Simulation summary

crystal	space group	case	functional	result
InGa5As5Sb	Pm	neutral Cu interstitial, 24-atom cell	DFT-r2SCAN	theoretical highest occupied to lowest unoccupied eigenvalue gap 0.000 eV
AgCuAl2S4	I-42m	Ge substituting for Al, 1 in 8	DFT-HSE06	theoretical highest occupied to lowest unoccupied eigenvalue gap 0.000 eV
high-pressure clinoenstatite (MgSiO₃)	-	Sb substituting for Si (Sb(Si)), 1 in 12	PBE0	theoretical highest occupied to lowest unoccupied eigenvalue gap 2.606 eV; net μ_spin per cell 1 μB; maximum local spin moment 0.358 μB
ordered GaP₀.₃₇₅As₀.₂₅Sb₀.₃₇₅	P3m1, trigonal	neutral P interstitial (Pᵢ), 48-atom cell	DFT-HSE06	theoretical highest occupied to lowest unoccupied eigenvalue gap 0.000 eV